First-principles data

Ho₃Au₃Sb₄ in I4̄3d was studied in r2SCAN, where its mean phonon frequency (Ho) equals 87 cm-1, its mean phonon frequency (Au) equals 90 cm-1 and its mean phonon frequency (Sb) equals 122 cm-1.